Computed values

| Compound | System | Method | Remark | Transition-state energy relative to the gas-phase reactant [eV] |
|---|---|---|---|---|
| reaction Mo(CH2CHCH2)Cp(CO)2* → Mo(CH2CHCH2)(CO)2* + (Cp)* on Mo(110) precovered with 2.9 CH2CHCH2 per nm² | cell cross-section 1.75 nm^2 | RPBE//rev-vdW-DF2 | the layer rearranges into a higher form than its reference, and a lower one may exist; the search may have missed a lower arrangement of the layer; a lower path may have been missed; only an estimate, as no saddle converged; DFT didn't follow the whole path | 3.29 |
| reaction Ru(EtCp)(dmpd)* → Ru(dmpd)* + (EtCp)* on Ru(0001) precovered with 7.5 O per nm² | 1.59 nm² cell, dmpd: 2,4-dimethylpentadienyl | optB88-vdW//rev-vdW-DF2 | the same calculation in rev-vdW-DF2 missed its lab check on clean surfaces' barriers; any barrier to entering the layer is left out; DFT didn't follow the whole path | -0.26 |
| Cl-transfer step from adsorbed SiH2Cl2 to the Cu(111) surface, SiH2Cl2* → SiH2Cl* + Cl* | - | RPBE//rev-vdW-DF2 | - | 1.00 |
| SiCl3F(ads) → SiCl2F(ads) + Cl(ads) on Si-terminated IrSi(011) (axes b < a < c) | - | RPBE//rev-vdW-DF2 | - | 1.35 |
| O3* → O2* + O* on Rh(111) with 9.9 × 10¹⁴ O atoms/cm² present beforehand | cell cross-section 1.01 nm^2 | rev-vdW-DF2 | this method missed its lab check on clean surfaces' barriers; the saddle has no imaginary mode on a rigid slab; the layer rearranges into a higher form than its reference, and a lower one may exist; the search may have missed a lower arrangement of the layer | -1.01 |
| reaction CoCp(CO)2* → Co(cyclo[CCHCHCHCH])(CO)2* + H* on Al/Co-terminated CoAl(110) | - | optB88-vdW//rev-vdW-DF2 | the same calculation in rev-vdW-DF2 missed its lab check; it probably has a faster way to split | -2.38 |
| reaction Rh(acac)3* → Rh(acac)2* + acac* on Si-terminated MnP-type RhSi(011) (axes b < a < c) precovered with 2.5 N(CH3)2 per nm² | 1.58 nm² cell, acac: acetylacetonate | rev-vdW-DF2 | this method missed its lab check on clean surfaces' barriers; a lower path may have been missed; any barrier to entering the layer is left out | 0.12 |
| SiF2I2(ads) → SiFI2(ads) + F(ads) on hexagonal MoSi2(10-11) (Si termination) | - | RPBE//rev-vdW-DF2 | - | 1.30 |
| SiI3N(CH3)2(a) → N(CH3)2(a) + SiI3(a) at the Si-terminated Mo3Si(110) surface | - | RPBE//rev-vdW-DF2 | - | 0.61 |
| reaction HI* → H* + I* on Al-terminated θ-CuAl2(001) precovered with 10.9 F per nm² | cell cross-section 1.46 nm^2 | RPBE//rev-vdW-DF2 | the layer has a lower arrangement that the search missed; the surface itself rearranges; counts from the reactant's rearranged layer; the top may be too high, as its layer is in a higher form than the reactant's; the search may have missed a lower arrangement of the layer; may include a further rebuilding of the surface; any barrier to entering the layer is left out; only an estimate, as no saddle converged | 0.52 |
| reaction cyclo[CH(SiI3)CHCHCHCH]* → (Cp)* + SiI3* on Sc/Si-terminated ScSi(010) (axes c < a < b) | - | rev-vdW-DF2 | this method missed its lab check; it probably has a faster way to split; only an estimate, as no saddle converged; a reactant or product has no intact minimum | -1.48 |
| *CH3OH → *CH2OH + *H on Ir(111) predosed with fluorine to 13.6 atoms nm⁻² | cell cross-section 1.03 nm^2 | rev-vdW-DF2 | this method missed its lab check on clean surfaces' barriers; any barrier to entering the layer is left out | -1.31 |